First-principles data

HSEsol run on scandium aluminum nitride (Sc3AlN4) [P4/mmm, No. 123] finished: computed band gap = 1.02 eV
PBE run on ZrTaSiGe [Pmm2, No. 25], external pressure of 4 GPa finished: computed band gap = 0.00 eV
BLYP run on NiAs-type MgTe [P63/mmc, No. 194], -2% biaxial strain parallel to (10-10) finished: hole eff. mass (directional harmonic avg.) = 0.271 mₑ, strain energy = 5.314 meV per atom, mean biaxial stress (tension positive) = -1.650 GPa
r2SCAN run on 15R-SiC, (0001) in-plane biaxial strain of +1%, no out-of-plane cell relaxation finished: static relative permittivity = 10.0 [experimental value: unstrained SiC (15R, R3m): static permittivity = 9.66 (in the basal plane, 300 K)]
PBEsol run on Ni-Pt-Cu-Al compound Ni2PtCuAl2 [P-4m2, No. 115], external pressure of 5 GPa finished: relative change in volume ΔV/V0 = -3.401 %
HSE06 run on AgBi2S3Br [P21/m, No. 11], -2.4% [100] uniaxial strain finished: computed band gap = 1.29 eV
PET-MAD-S 1.6 (machine-learned potential) run on bct Sn [I4/mmm, No. 139] finished: polycrystalline shear modulus in the Voigt-Reuss-Hill approximation = 5.29 GPa, Hill Young's modulus EH = 15.23 GPa, elastic tensor component C11 = 55.01 GPa, elastic tensor component C12 = 52.35 GPa, elastic tensor component C13 = 43.60 GPa, elastic tensor component C33 = 39.87 GPa [experimental value: Sn (I41/amd): shear modulus = 20 GPa, Young's modulus = 55 GPa (polycrystal, rolled)]
PBEsol run on PbZnSeTe [P3m1, No. 156] finished: hole eff. mass (directional harmonic avg.) = 0.457 mₑ
HSE06@PBE run on SnGe2Si3N8 [Pm, No. 6], +2% [001] uniaxial strain finished: computed band gap = 3.62 eV
HSE06 run on Lu3GaN4 [Pm-3m] finished: computed band gap = 0.00 eV
GFN1-xTB (tight binding) run on SnSi3C4 [Cm] (remark: without LO-TO splitting) finished: highest optical phonon frequency at Γ = 806 cm⁻¹
SCAN run on In2Sc4AlN7 [Imm2] finished: computed band gap = 1.46 eV